{"formula": "Zn6Mg6Ca", "sg": "#191", "xc": "hybrid DFT (HSE06)", "near-Fermi-level density of states (DOS, window half-width ≈ 0.4 eV) [states/eV per atom]": 0.275}
{"formula": "GaPt6Nb", "sg": "#123", "case": "neutral vacancy on the Pt sublattice (next to 4 Ga and 8 Pt), 32-atom cell", "xc": "DFT (LDA)", "near-Fermi-level density of states (DOS, window half-width ≈ 0.4 eV) [states/eV per atom]": 0.480}